Simulation summary

Ti2NiRuSb2 (I-42d) by r2SCAN meta-GGA -> Fröhlich coupling constant α for electrons 0.332, electron polaron binding energy 12 meV, electron polaron mass 1.1 mₑ, Fröhlich polaron coupling constant for holes 0.289, polaron binding energy Ep (holes) 10 meV, m_pol (holes) 0.82 mₑ